Calculated properties

According to DFT (PBEsol), rock-salt TiC (Fm-3m) has a logarithmically averaged phonon energy ħω_log of 50.3 meV and a product λ⟨ω²⟩ of EPC constant and mean square phonon frequency of 686 meV².
At the r2SCAN with spin-orbit coupling level, MgBeGeSe4 (I-4) shows an Eg (r2SCAN+SOC) of 1.98 eV.
According to r2SCAN meta-GGA, BaGaSbO (R3m) has a magnetization M of 0.00 μ_B/atom.
At the r2SCAN meta-GGA level, LaIrGa2 (Cmcm) shows an average volume per atom of 20.4 A^3/atom.
According to r2SCAN meta-GGA, NaPt2H6 (P4/mmm) has a magnetization M of 0.00 μ_B/atom.
According to r2SCAN meta-GGA, calcium metagermanate (CaGeO3) (R-3c) has a magnetization M of 0.00 μ_B/atom.
At the r2SCAN meta-GGA level, Cs2NaAsF6 (Fm-3m) shows a theoretical density of 4.55 g/cm^3, an energy above the convex hull of competing phases of 52 meV per atom and a cohesive energy Ec of 3.75 eV per atom.
According to DFT (PBEsol), Hf2NiP (Amm2) has an average volume per atom of 15.8 A^3/atom.
At the r2SCAN+rVV10 level, Y6Ru2N3 (P4/mmm) shows a magnetization M of 0.00 μ_B/atom.
At the RPBE level, KTl2 (Fd-3m) (compare: structure) shows a bandgap computed using the RPBE functional of 0.00 eV.
At the r2SCAN, from the optical spectrum level, CaIrB (Cmce) shows a free-carrier plasma energy of 2.99 eV.
According to r2SCAN+rVV10, Cs5ScTe8 (I-4) has a theoretical density of 4.30 g/cm^3 and a cohesive energy Ec of 2.98 eV per atom.
At the r2SCAN+rVV10 level, Rb2Hg3Sn2F12 (C2/m) shows a calculated Kane energy EP of the lowest direct interband transition of 2.63 eV.
According to r2SCAN+rVV10, AsPS3 (R3m) has a calculated Kane energy EP of the lowest direct interband transition of 1.65 eV.
At the r2SCAN meta-GGA level, YbRhH3 (Pm-3m) shows a theoretical density of 9.68 g/cm^3, an energy above the convex hull of competing phases of -28 meV per atom, a cohesive energy Ec of 3.55 eV per atom and a N(EF) of 0.79 per eV per atom.
According to rev-vdW-DF2, TlSnF3 (Cc) has a theoretical density of 6.33 g/cm^3 and an energy above the convex hull of competing phases of 9 meV per atom.
At the r2SCAN meta-GGA level, LaNiAsH (P3m1) shows an average volume per atom of 15.9 A^3/atom.
At the r2SCAN meta-GGA level, Zr3O (P-31m) shows a theoretical density of 6.65 g/cm^3, an energy above the convex hull of competing phases of 46 meV per atom, a cohesive energy Ec of 6.45 eV per atom and a N(EF) of 0.69 per eV per atom.
According to r2SCAN+rVV10, Ta2Se (P4/nmm) has a magnetization M of 0.00 μ_B/atom.
According to r2SCAN, of the electrons alone, calcium cyanamide (CaCN2) (R-3m) has a double refraction of 0.468 and an index of refraction (n) of 1.796.
At the r2SCAN meta-GGA level, ThRuSn (Pnma) shows a Fermi velocity vF of 2.79 10⁵ m/s.
At the r2SCAN+rVV10 level, NaBa2N (P-3m1) shows a calculated bandgap of 0.00 eV.
At the r2SCAN meta-GGA level, SbBO3 (Cc) (remark: without LO-TO splitting) shows a top zone-centre optical mode of 1330 cm⁻¹.
According to r2SCAN meta-GGA, ZrGeTe3Se (P2_1/m) has an electron band mass of 0.26 m_0.